| crystal | symmetry | theory | remark | result |
|---|---|---|---|---|
| rhombohedral Hf₃Li₄S₈ | R3̄m, rhombohedral | r2SCAN meta-GGA | - | electron density of states mass 1.5 m_e; effective density of conduction states at 300 K 4.4e+19 per cm³; distance to the next conduction band 0.00 eV; hole mass 0.86 m_e; hole density of states mass 2.0 m_e; effective density of valence states at 300 K 7.2e+19 per cm³ |
| tetragonal Ti₂Mg | I4/mmm, tetragonal | r2SCAN meta-GGA | metallic, and in good metals electrons carry most of the heat | bulk over shear modulus 1.88; longitudinal sound speed 6.13 km/s; transverse sound speed 3.42 km/s; mean sound speed 3.81 km/s; Debye temperature 427 K; minimum lattice thermal conductivity 1.0 W/(m K) |